Computed values

compound & functional & a [Å] & experiment \\
\hline
cubic sodium chlorate & optB86b-vdW & 6.560 & a = 6.577 Å \\